InGaZnO4 in the amorphous state, O atom (bonded to 2 In and 1 Ga; 2.93 Å from the defect) at an O vacancy (charge 0; the missing O was bonded to 3 In and 1 Zn; nearest metals In at 1.3 Å, In at 2.1 Å, Zn at 2.2 Å, In at 2.9 Å and Ga at 3.0 Å) / r²SCAN (remark: not checked against measurements; a learned potential made the glass; with the core hole its sign may differ) / O 1s BE shift (initial state only) vs. mean O BE of the defect-free film: -0.15 eV / initial-state oxygen 1s core-electron binding energy minus that of the same atom without the defect: 0.26 eV